| Compound | Space group | System | Method | Remark | Result |
|---|---|---|---|---|---|
| Cl₅La₃O₄Ti | Pnma | under biaxial strain of -1% in the (100) plane | HSE06 | - | longest distance from La to its first shell of neighbours 2.284 Å; strain normal to the (100) plane 1.037 % |
| CuGe4 | P3121 | - | SevenNet-0 (machine-learned potential) | - | bulk modulus 70 GPa |
| Ga₂MgO₆Sn | P3̄m1 | - | rev-vdW-DF2 | - | median energy of the optical transitions 7.954 eV |
| Al₄Co₅Ru | P4/mmm | under 5 GPa pressure | PBEsol | - | lattice constant a 2.750 Å; lattice constant c 14.70 Å; density 7.523 g/cm³; mean distance to the nearest neighbour 2.426 Å; mean distance from the Ru site to its 8 nearest neighbours 2.525 Å |
| CaCoO₆Ru | P3̄1m | - | BEEF-vdW | - | magnetic moment 0.20 μB per atom |
| GdRbSSe | P2/m | lattice fixed to that of CsGdSeS | HSE06 | - | bulk modulus 29 GPa |
| BaCuOS | Pmmm | uniaxially strained by -1.5% along [001] | HSE06 | - | calculated band gap 0.00 eV |
| tetragonal BaCoS₂ | - | - | r2SCAN | - | formation energy -1.41 eV per atom |
| IrOSr₆ | P3̄1m | uniaxially strained by -0.8% along [0001] | r2SCAN | - | lattice constant a 7.239 Å; lattice constant c 7.060 Å; density 3.804 g/cm³; mean distance to the nearest neighbour 2.702 Å; shortest distance from Ir to its first shell of neighbours 2.859 Å; longest distance from Ir to its first shell of neighbours 2.859 Å |
| CaH₂Se₂ | P3̄m1 | - | MS1 | - | calculated band gap 3.54 eV |
| Hf3Ti3CoSeS | P-6 | -1.6% biaxial strain in the (0001) plane | PBEsol+DMFT | - | largest lasting moment of a d shell in the paramagnet 0.148 μB; largest instantaneous moment of a d shell 1.614 μB; mass enhancement of the quasiparticles 1.136 |
| PbRhSc₃SiY₃ | P6̄ | - | r2SCAN | doubtful: the average over energy may be far from the value at the Fermi level itself, and can even change the other way | density of states within about 0.2 eV of the Fermi level 0.967 states/eV per atom |